1. wurtzite AlN (space group P63mc), Pt on Al's site, charge 0, spin 3/2, about C3v symmetry, nucleus: Pt with 4 N at 2.09 to 2.10 Å, part of the defect and with the most spin: PBEsol on HSE06 geometries (remark: transition-metal guests' couplings missed their lab check; the orbital term is left out, and may be large) axial ¹⁹⁵Pt hyperfine coupling b (A∥ = a + 2b) -5.24 MHz
2. alpha-aluminum(III) oxide, Pt-for-Al substitution (Pt$_{\mathrm{Al}}$), charge -2, spin 1/2, about C1 symmetry, nucleus: Pt with 3 O at 2.01 to 2.12 Å, part of the defect and with the most spin: HSE06 (remark: transition-metal guests' couplings missed their lab check; this charge is never the stable one; the orbital term is left out, and may be large) axial ¹⁹⁵Pt hyperfine coupling b (A∥ = a + 2b) -279 MHz